{"formula": "reaction cyclo[C(CHC)CHCHCHCH]* → CHCHCHC(CH)CHC* on Ru(0001) precovered with 3.9 O per nm²", "case": "A = 1.02 nm²", "xc": "rev-vdW-DF2", "remark": "not checked against measurements; the layer rearranges into a higher form than its reference, and a lower one may exist", "reaction energy relative to isolated adsorbed species, without coadsorbate interactions [eV]": 0.64}
{"formula": "*CH₂CH + *O → *CH₂C + *OH on Mo(321)", "xc": "optB88-vdW//rev-vdW-DF2", "remark": "not checked against measurements", "reaction energy relative to isolated adsorbed species, without coadsorbate interactions [eV]": 0.24}